Simulation summary

| compound | space group | case | method | remark | result |
|---|---|---|---|---|---|
| Ge₂Bi₂S₅ | - | 2D sheet | DFT-LDA | - | average two-dimensional elastic modulus E_2D 144.2 N/m |
| rhombohedral GaAuSeTe | R3m | - | PBE+D3(BJ) | doubtful | c 24.50 Å; Au-site bond length averaged over the 4 nearest neighbours 2.658 Å |